When a Ga atom (bonded to 4 O at 1.79 to 1.89 Å) in a-InGaZnO₄ cooled at a rate of 270 × 10¹² K/s (pristine structure from quench run 7) is calculated with LAK on r²SCAN geometries (remark: such values missed their lab check; a learned potential made the glass), the ⁷¹Ga quadrupole coupling constant (C_Q) is -20.1 MHz.